## B-niobium(V) oxide, nickel substitutional on niobium (NiNb)
HSE06 results
remark: this charge state isn't settled
d<sub>NN</sub>(Ni–O) at q = +5: 1.83 Å
Ni off-site displacement, q = +5: 0.69 Å

## rutile germania [P4<sub>2</sub>/mnm], nickel at an interstitial site (Ni<sub>i</sub>)
DD-RSH-CAM results
remark: this charge state isn't settled
d<sub>NN</sub>(Ni–O) at q = +4: 1.74 Å
d<sub>NN</sub>(Ni–O) at q = +3: 1.74 Å
d<sub>NN</sub>(Ni–O) at q = +2: 1.85 Å

## magnesium aluminate spinel, nickel substitutional on magnesium (NiMg)
HSE06 results
remark: this charge state isn't settled
d<sub>NN</sub>(Ni–O) at q = +1: 1.85 Å
Ni off-site displacement, q = +1: 0.00 Å
d<sub>NN</sub>(Ni–O) at q = 0: 1.95 Å
Ni off-site displacement, q = 0: 0.03 Å
d<sub>NN</sub>(Ni–O) at q = -1: 1.97 Å
Ni off-site displacement, q = -1: 0.14 Å

## cubic SrTiO3 [Pm-3m], Ni on Ti's site
HSE06 results
remark: this charge state isn't settled
d<sub>NN</sub>(Ni–O) at q = +2: 1.82 Å
Ni off-site displacement, q = +2: 0.20 Å